Calculated properties

r2SCAN ΔSCF gives a complex of substitutional magnesium on the hafnium site and substitutional magnesium on the hafnium site in monoclinic HfO2 (charge -2, atom: Mg with 7 O at 2.02 to 2.33 Å, part of the defect) (remark: such values missed their lab check, which had only other elements; the frozen core may make Mg's shifts 10 to 20% too large) a Mg 2p core-level binding energy shift relative to substitutional Mg on the Hf site in charge state -2 of 0.27 eV, an initial-state Mg 2p binding-energy shift with respect to the Mg_Hf defect with charge -2 of 0.27 eV and a core-hole screening contribution to the Mg 2p binding-energy shift with respect to substitutional Mg_Hf with charge -2 of 0.00 eV.
HSE06 ΔSCF on r2SCAN geometries predicts that a complex of substitutional zirconium on the silicon site and substitutional magnesium on the silicon site in alpha-quartz SiO2 (P3_221, no. 154) (charge -2, atom: Mg with 4 O at 1.87 to 1.92 Å, part of the defect) (remark: such values missed their lab check, which had only other elements; the frozen core may make Mg's shifts 10 to 20% too large) has a Mg 2p core-level binding energy shift relative to substitutional Mg on the Si site in charge state -2 of 0.14 eV.
HSE06 ΔSCF on r2SCAN geometries predicts that a complex of an oxygen monovacancy and substitutional magnesium on the aluminum site in rhombohedral LaAlO3 (charge -1, atom: Mg with 5 O at 1.98 to 2.01 Å, part of the defect) (remark: such values missed their lab check, which had only other elements; the frozen core may make Mg's shifts 10 to 20% too large) has a Mg 2p core-level binding energy shift relative to substitutional Mg on the Al site in charge state -1 of -0.12 eV.
HSE06 ΔSCF on r2SCAN geometries gives a complex of a phosphorus monovacancy and substitutional magnesium on the indium site in zinc blende InP (F-43m, no. 216) (charge +2, atom: Mg with 3 P at 2.44 Å, part of the defect) (remark: such values missed their lab check, which had only other elements; one k-point can split like atoms by about 0.3 eV; the frozen core may make Mg's shifts 10 to 20% too large) a Mg 2p core-level binding energy shift relative to substitutional Mg on the In site in charge state -1 of 1.37 eV.
PBEsol ΔSCF on r2SCAN geometries gives a complex of substitutional magnesium on the gallium site and substitutional aluminum on the gallium site in wurtzite GaN (charge -1, atom: Mg with 4 N at 2.03 to 2.04 Å, part of the defect) (remark: such values missed their lab check, which had only other elements; the frozen core may make Mg's shifts 10 to 20% too large) a Mg 2p core-level binding energy shift relative to substitutional Mg on the Ga site in charge state -1 of 0.05 eV.
r2SCAN ΔSCF predicts that a complex of substitutional zirconium on the aluminum site and substitutional magnesium on the aluminum site in wurtzite AlN (charge 0, atom: Mg with 4 N at 1.99 to 2.07 Å, part of the defect) (remark: such values missed their lab check, which had only other elements; the frozen core may make Mg's shifts 10 to 20% too large) has a Mg 2p core-level binding energy shift relative to substitutional Mg on the Al site in charge state -1 of 0.60 eV, an initial-state Mg 2p binding-energy shift with respect to the Mg_Al defect with charge -1 of 0.63 eV and a core-hole screening contribution to the Mg 2p binding-energy shift with respect to substitutional Mg_Al with charge -1 of -0.03 eV.